Simulation summary

Formula  Symmetry  System  Functional  Remark  Result
α-cristobalite SiO2(101) with 4.9 single silanols per nm²  -  band of the bend of OH bonded to Hf and Zr (the higher in wavenumber of 2 such; one mode per cell) at the reacting site after the step Hf-O-H* + ZrCl4 → Hf-O-ZrCl3* + HCl (earlier: HfCl4 binds at O-H and loses Cl as HCl, then H2O replaces the grafted group's Cl with OH, releasing HCl (three times)), 1.6 nm² cell  rev-vdW-DF2  not checked against measurements; the product may have lower forms  IR intensity per cell from the dynamic dipole normal to the surface 60 km/mol
gas-phase reaction Fe(CO)4(OH2) → Fe(CO)4 + H2O  -  -  a collision-limit estimate on PBE0-D3(BJ)  not checked against measurements; a ground state's spin is unsure; at the collision or kT/h limit  upper-limit estimate of log10(k∞ / s⁻¹) at T = 200 °C 13.0; upper-limit estimate of log10(k∞ / s⁻¹) at T = 300 °C 13.1; upper-limit estimate of log10(k∞ / s⁻¹) at T = 400 °C 13.1
InGaZnO4 in the amorphous phase  -  O atom (bonded to 1 In, 1 Ga and 1 Zn; 3.73 Å from the defect) at an O vacancy (charge 0; the missing O was bonded to 1 In and 3 Zn; nearest metals In at 1.5 Å, Zn at 2.0 Å, Zn at 2.1 Å, Zn at 2.2 Å and Ga at 3.9 Å)  HSE06 on r2SCAN geometries  such values missed their lab check; a learned potential made the glass  electric quadrupole coupling constant C_Q of the O-17 nucleus 3.70 MHz
surface reaction Al(C2H5)F(a) → AlF(a) + C2H5(a) over Al-terminated TiAl(110) (γ phase)  -  -  optB88-vdW//rev-vdW-DF2  the same calculation in rev-vdW-DF2 missed its lab check; the top lies below the separated reactants or products  intrinsic activation energy of the surface step, from the adsorbed reactant 0.51 eV
VN  P-6m2  W migration by the vacancy mechanism, on V's site, paired with a vacancy of V, rich limits set by the pure elements or spontaneous vacancies, ignoring other compounds  RPBE on r2SCAN geometries  the same calculation in r2SCAN missed its lab check; diffusion in real samples may be far faster  activation energy of diffusion with equilibrium vacancies, V-rich 6.93 eV; activation energy of diffusion with equilibrium vacancies, N-rich 4.98 eV
Si–N bond rupture upon HCl attack on the silicon nitride model compound SiF3-NHSiH3 in aqueous media  -  3 additional explicit water molecules, 1 M preassociated etchant, associative pathway  DLPNO-CCSD(T)/CBS//B3LYP-D4 plus ωB97M-V/SMD solvation  this method missed its lab check  ΔGRC relative to isolated reactants (T = 25 °C) 25.6 kJ mol⁻¹; ΔG of TS1 for Si-O bond formation at 25 °C with respect to the separate reactants 39.8 kJ mol⁻¹; free energy of intermediate 1 (adduct) at 25 °C with respect to the separated reactants 35.1 kJ mol⁻¹; Gibbs energy ΔG at 25 °C of transition state 2 (2 hydrogen transfers) referenced to infinitely separated reactants 47.1 kJ mol⁻¹; ΔG(IM2) relative to isolated reactants (adduct, T = 25 °C) -9.8 kJ mol⁻¹; Gibbs energy of the third transition state relative to the separated reactants (Si-Cl forms and Si-N breaks, 25 °C) 43.7 kJ/mol
hydrogenated amorphous silicon nitride (a-SiN:H, 20 at.% H, Si44N62H26 supercell)  -  reaction Si-N + H2O → Si-OH + H-N of one molecule with one Si-N bond, representative scissile bond of 1.76 Å, attacked Si center 4-fold coordinated by N, departing N 3-fold by Si, angled 120° and 122° from that bond  r2SCAN on r2SCAN+rVV10 geometries  not checked against measurements; the glass is a bond-switching model  energy of the molecular precursor state relative to the gas-phase molecule plus the empty glass -0.14 eV
3R-molybdenum disulphide  -  substitutional Ni impurity at the Mo site (Ni(Mo))  r2SCAN+rVV10 with HSE06 band edges  less sure for a partly filled d or f shell; a charge may not be stable; this method missed its lab check  trap level Et − Ev (+1/0) 0.04 eV; trap depth Ec − Et (+1/0) 1.39 eV; trap level Et − Ev (−1/−2) 1.22 eV; trap depth Ec − Et (−1/−2) 0.21 eV
gas-phase dissociative electron attachment e⁻ + Se(NEtMe)(OH) → Se(OH) + NEtMe⁻  -  -  CCSD(T)//ωB97X-D3(BJ)  not checked against measurements  0 K thermochemical threshold energy 1.68 eV
zinc-blende boron phosphide  F-43m  substitutional Y impurity at the B site (Y(B))  HSE06  -  PL band width W(300 K) for electron capture by the +1 state 0.23 eV
hafnon (hafnium silicate)  -  vacancy on the O sublattice paired with a substitutional N impurity at the O site (V(O)–N(O)), charge 0, spin 1/2, about Cs symmetry, nucleus: Si with 1 N at 1.63 Å and 2 O at 1.64 Å, with the most spin  r2SCAN on HSE06 geometries  this charge is never the stable one  net spin within the atom's Voronoi cell 0.456 electrons
[Fe(NH3)3(H2O)3]2+ (solvent: water)  -  six-coordinate octahedral, quintet spin state  ωB97M-V/SMD//B3LYP-D4 with no outer waters  -  intrinsic atomic orbital partial charge on iron 1.40 e; ⟨q_IAO(NH3)⟩ per ligand 0.12 e; average H2O ligand charge (IAO) 0.08 e; most positive IAO partial charge among the hydrogen atoms 0.430 e; spin population at the Fe center 3.79
acetylacetone (enol) adsorbed on Ge(100)-(2×1), with one OH and one H on each dimer, and every OH on the same side of the row  -  molecular adsorbate, areal density 0.78 nm⁻²  RPBE-D3//r2SCAN+rVV10  not checked against measurements  adsorption energy E_ads (negative = exothermic) -0.62 eV
complexation equilibrium [Mn(H2O)6]²⁺ + C3H2O4²⁻ ⇌ [Mn(C3H2O4)(H2O)4] + 2 H2O in water  -  ligand, in any protonation state: malonate  ωB97M-V/SMD//B3LYP-D4 with 12 explicit outer waters  this method missed its lab check; the method's mean absolute error on like measurements is 1.8 log units  base-10 logarithm of the binding constant K at 25 °C 4.6; standard molar Gibbs energy of reaction at 25 °C -26.2 kJ mol⁻¹
the gas-phase reaction CH3CCN(CH3)CH3 → CH3N(CH3)CCCH2 + H  -  -  a collision-limit estimate on ωB97M(2)//PBE0-D3(BJ) with Lindemann falloff  not checked against measurements  log10 of the upper limit to the rate constant in s⁻¹ at 300 °C in 100 Pa of N2 -16.8
amorphous 1:2:1 indium-gallium-zinc oxide  -  O atom (bonded to 2 In and 1 Ga; 3.08 Å from the defect) at interstitial H (charge -1; as H on metal; nearest metals Ga at 1.6 Å, Ga at 2.4 Å, Ga at 2.7 Å, Ga at 2.8 Å and Zn at 3.4 Å)  LAK on r2SCAN geometries  such values missed their lab check; a learned potential made the glass; usually not the lowest form at this charge  electric quadrupole coupling constant C_Q of the O-17 nucleus 5.33 MHz